Computed values

a-InGaZnO4 (low density, 5.24 g/cc), O atom (bonded to 1 In, 1 Ga and 1 Zn; 3.53 Å from the defect) at interstitial H (charge -1; as H on metal; nearest metals Ga at 1.5 Å, Ga at 2.8 Å, Zn at 3.0 Å, Ga at 3.1 Å and Zn at 3.7 Å)
functional: r2SCAN
remark: such values missed their lab check; a learned potential made the glass; usually not the lowest form at this charge
electric quadrupole coupling constant C_Q of the O-17 nucleus: 5.31 MHz
quadrupolar asymmetry: 0.75